Au2GaS3 (Cc) was studied in GGA-PBEsol, where its density of states within about 0.4 eV of the Fermi level equals 0.263 states/eV per atom.
Within GGA-PBEsol, RbMgAuTe2 (I-4m2) (remark: doubtful: the cell is unstable against strain in DFT) is found to have an elastic constant C11 of 60.12 GPa, an elastic constant C12 of 9.93 GPa, an elastic constant C13 of 14.77 GPa, an elastic constant C33 of 37.20 GPa and an elastic constant C44 of -21.69 GPa.
Within GGA-PBEsol, TiTaNiGa5 (P4/mmm) is found to have a net magnetic moment of 0.10 μB/atom.
FeMnAl2 (P4/mmm) was studied in GGA-PBEsol, where its volume equals 12.0 Å³/atom.
Within r2SCAN+rVV10, CSe2 (P42/mnm) is found to have a volume of 29.9 Å³/atom.
Within GGA-PBEsol, Cd2SnSSe2 (P-3m1) is found to have a density of states within about 0.2 eV of the Fermi level of 0.116 states/eV per atom.
Al2F3 (C2/m) was studied in r2SCAN meta-GGA, where its density of states within about 0.2 eV of the Fermi level equals 0.050 states/eV per atom.
Within r2SCAN meta-GGA, Hf3Ni (I4/mmm) is found to have a calculated band gap of 0.00 eV.
Within WC, Sc4BiSe3 (Pmmm) (+2.4% [010] uniaxial strain) is found to have a density of states within about 0.2 eV of the Fermi level of 0.597 states/eV per atom.
In4AlN2As3 (Cm) was studied in DFT-LDA, where its density of states within about 0.2 eV of the Fermi level equals 0.098 states/eV per atom.
Within SevenNet-l3i5 (machine-learned potential), MnCo8 (I4/mmm) is found to have an elastic constant C44 of 134.9 GPa, a Poisson's ratio (Hill average) of 0.137, a longitudinal speed of sound in a polycrystal of 4.468 km/s, a transverse speed of sound in a polycrystal of 2.897 km/s and an elastic Debye temperature of 427.0 K.
Ti3Co3NiPtAl2 (Cm) (-2.4% [010] uniaxial strain) was studied in MACE-MPA-0 (machine-learned potential), where its energy relative to the unstrained cell equals 2.567 meV/atom and its uniaxial stress, positive in tension equals -2.148 GPa.